Computed values

At the r2SCAN level, Ce2Re3Si5 [P4/mnc] shows a mean atoms-in-molecules (AIM) charge on Ce of 1.44 e, a mean atoms-in-molecules (AIM) charge on Re of -0.68 e and a mean atoms-in-molecules (AIM) charge on Si of -0.17 e.

According to r2SCAN, Y4Cu3Sb8 [I-42m] has a mean atoms-in-molecules (AIM) charge on Y of 1.69 e, a mean atoms-in-molecules (AIM) charge on Cu of -0.23 e and a mean atoms-in-molecules (AIM) charge on Sb of -0.76 e.

According to r2SCAN+rVV10, Rb2ScUSe4 [P2/m] has a mean atoms-in-molecules (AIM) charge on Rb of 0.78 e, a mean atoms-in-molecules (AIM) charge on Sc of 1.81 e, a mean atoms-in-molecules (AIM) charge on U of 1.85 e and a mean atoms-in-molecules (AIM) charge on Se of -1.30 e.

According to r2SCAN+rVV10, In2TlK3Cl6 [#12] has a mean atoms-in-molecules (AIM) charge on K of 0.85 e, a mean atoms-in-molecules (AIM) charge on Tl of 0.72 e, a mean atoms-in-molecules (AIM) charge on In of 0.78 e and a mean atoms-in-molecules (AIM) charge on Cl of -0.80 e.

According to r2SCAN, Ca5Ga9 [Cmcm] has a mean atoms-in-molecules (AIM) charge on Ca of 1.33 e and a mean atoms-in-molecules (AIM) charge on Ga of -0.74 e.

According to r2SCAN, Al2Ag9Mg [#123] has a mean atoms-in-molecules (AIM) charge on Mg of 1.57 e, a mean atoms-in-molecules (AIM) charge on Ag of -0.39 e and a mean atoms-in-molecules (AIM) charge on Al of 0.99 e.

According to r2SCAN, Pt9Ta2Sc [#123] has a mean atoms-in-molecules (AIM) charge on Sc of 1.73 e, a mean atoms-in-molecules (AIM) charge on Ta of 1.83 e and a mean atoms-in-molecules (AIM) charge on Pt of -0.60 e.

According to r2SCAN+rVV10, HfInRbCl6 [#163] has a mean atoms-in-molecules (AIM) charge on Rb of 0.89 e, a mean atoms-in-molecules (AIM) charge on In of 0.85 e, a mean atoms-in-molecules (AIM) charge on Hf of 2.50 e and a mean atoms-in-molecules (AIM) charge on Cl of -0.71 e.

At the r2SCAN level, SnInTa4C2 [#187] shows a mean atoms-in-molecules (AIM) charge on Ta of 1.31 e, a mean atoms-in-molecules (AIM) charge on In of -0.52 e, a mean atoms-in-molecules (AIM) charge on Sn of -0.66 e and a mean atoms-in-molecules (AIM) charge on C of -2.03 e.

According to r2SCAN, Na2CuSiS4 [I-4] has a mean atoms-in-molecules (AIM) charge on Na of 0.87 e, a mean atoms-in-molecules (AIM) charge on Cu of 0.70 e, a mean atoms-in-molecules (AIM) charge on Si of 2.68 e and a mean atoms-in-molecules (AIM) charge on S of -1.28 e.

At the r2SCAN+rVV10 level, VPbO3Cl [#62] shows a mean atoms-in-molecules (AIM) charge on Pb of 1.47 e, a mean atoms-in-molecules (AIM) charge on V of 2.28 e, a mean atoms-in-molecules (AIM) charge on O of -1.03 e and a mean atoms-in-molecules (AIM) charge on Cl of -0.65 e.

At the r2SCAN+rVV10 level, YbNaCl4 [#13] shows a mean atoms-in-molecules (AIM) charge on Na of 0.89 e, a mean atoms-in-molecules (AIM) charge on Yb of 2.07 e and a mean atoms-in-molecules (AIM) charge on Cl of -0.74 e.

According to r2SCAN, Nb3CSb [Cmcm] has a mean atoms-in-molecules (AIM) charge on Nb of 1.03 e, a mean atoms-in-molecules (AIM) charge on C of -1.91 e and a mean atoms-in-molecules (AIM) charge on Sb of -1.19 e.

At the r2SCAN+rVV10 level, Sr2AgAuBi2 [P-6m2] shows a mean atoms-in-molecules (AIM) charge on Sr of 1.44 e, a mean atoms-in-molecules (AIM) charge on Ag of -0.42 e, a mean atoms-in-molecules (AIM) charge on Au of -0.88 e and a mean atoms-in-molecules (AIM) charge on Bi of -0.79 e.

According to r2SCAN+rVV10, UCu2Ba2Te5 [#12] has a mean atoms-in-molecules (AIM) charge on Ba of 1.40 e, a mean atoms-in-molecules (AIM) charge on Cu of 0.18 e, a mean atoms-in-molecules (AIM) charge on U of 1.75 e and a mean atoms-in-molecules (AIM) charge on Te of -0.98 e.

According to r2SCAN, FeAl12 [Im-3] has a mean atoms-in-molecules (AIM) charge on Fe of -2.62 e and a mean atoms-in-molecules (AIM) charge on Al of 0.22 e.

At the r2SCAN level, SnNi2U2 [#127] shows a mean atoms-in-molecules (AIM) charge on U of 1.24 e, a mean atoms-in-molecules (AIM) charge on Ni of -0.94 e and a mean atoms-in-molecules (AIM) charge on Sn of -0.60 e.

At the r2SCAN level, Lu2Li4O5 [#65] shows a mean atoms-in-molecules (AIM) charge on Li of 0.90 e, a mean atoms-in-molecules (AIM) charge on Lu of 2.13 e and a mean atoms-in-molecules (AIM) charge on O of -1.57 e.

According to r2SCAN, Sc2Gd2BaO7 [#136] has a mean atoms-in-molecules (AIM) charge on Ba of 1.54 e, a mean atoms-in-molecules (AIM) charge on Gd of 2.13 e, a mean atoms-in-molecules (AIM) charge on Sc of 2.06 e and a mean atoms-in-molecules (AIM) charge on O of -1.42 e.

At the r2SCAN level, NaHSO4 [P21/c] shows a mean atoms-in-molecules (AIM) charge on Na of 0.91 e, a mean atoms-in-molecules (AIM) charge on H of 0.66 e, a mean atoms-in-molecules (AIM) charge on S of 4.05 e and a mean atoms-in-molecules (AIM) charge on O of -1.40 e.

At the r2SCAN level, AlGa2Ti4Ge5 [#119] shows a mean atoms-in-molecules (AIM) charge on Ti of 1.26 e, a mean atoms-in-molecules (AIM) charge on Ga of -0.57 e, a mean atoms-in-molecules (AIM) charge on Al of 0.96 e and a mean atoms-in-molecules (AIM) charge on Ge of -0.97 e.

At the r2SCAN+U level, TiMnBi2O6 [#146] shows a mean atoms-in-molecules (AIM) charge on Bi of 1.94 e, a mean atoms-in-molecules (AIM) charge on Mn of 1.54 e, a mean atoms-in-molecules (AIM) charge on Ti of 2.34 e and a mean atoms-in-molecules (AIM) charge on O of -1.29 e.

At the r2SCAN level, ZnEuAsF [#129] shows a mean atoms-in-molecules (AIM) charge on Eu of 1.58 e, a mean atoms-in-molecules (AIM) charge on Zn of 0.49 e, a mean atoms-in-molecules (AIM) charge on As of -1.22 e and a mean atoms-in-molecules (AIM) charge on F of -0.85 e.

According to r2SCAN+rVV10, AgRb2PSe4 [#2] has a mean atoms-in-molecules (AIM) charge on Rb of 0.81 e, a mean atoms-in-molecules (AIM) charge on Ag of 0.29 e, a mean atoms-in-molecules (AIM) charge on P of 0.54 e and a mean atoms-in-molecules (AIM) charge on Se of -0.62 e.

According to r2SCAN, Al6Hf2Ge [#12] has a mean atoms-in-molecules (AIM) charge on Hf of 0.96 e, a mean atoms-in-molecules (AIM) charge on Al of -0.11 e and a mean atoms-in-molecules (AIM) charge on Ge of -1.26 e.

According to r2SCAN, Y6CSe3S2 [#12] has a mean atoms-in-molecules (AIM) charge on Y of 1.74 e, a mean atoms-in-molecules (AIM) charge on C of -2.49 e, a mean atoms-in-molecules (AIM) charge on Se of -1.51 e and a mean atoms-in-molecules (AIM) charge on S of -1.71 e.

According to r2SCAN, Al2Ca3P4 [#58] has a mean atoms-in-molecules (AIM) charge on Ca of 1.45 e, a mean atoms-in-molecules (AIM) charge on Al of 2.13 e and a mean atoms-in-molecules (AIM) charge on P of -2.15 e.

According to r2SCAN, PtRhLaCa [#38] has a mean atoms-in-molecules (AIM) charge on Ca of 1.35 e, a mean atoms-in-molecules (AIM) charge on La of 1.37 e, a mean atoms-in-molecules (AIM) charge on Rh of -1.26 e and a mean atoms-in-molecules (AIM) charge on Pt of -1.46 e.

According to r2SCAN, ZnCu3Zr4 [#123] has a mean atoms-in-molecules (AIM) charge on Zr of 1.24 e, a mean atoms-in-molecules (AIM) charge on Cu of -1.26 e and a mean atoms-in-molecules (AIM) charge on Zn of -1.16 e.

According to r2SCAN, Fe2IrPt6 [Fmmm] has a mean atoms-in-molecules (AIM) charge on Fe of 0.99 e, a mean atoms-in-molecules (AIM) charge on Ir of -0.16 e and a mean atoms-in-molecules (AIM) charge on Pt of -0.30 e.

At the r2SCAN level, AgSc2Y [#71] shows a mean atoms-in-molecules (AIM) charge on Ag of -2.22 e.

According to r2SCAN+rVV10, Ga2Sr3P4 [#58] has a mean atoms-in-molecules (AIM) charge on Sr of 1.43 e, a mean atoms-in-molecules (AIM) charge on Ga of 0.78 e and a mean atoms-in-molecules (AIM) charge on P of -1.46 e.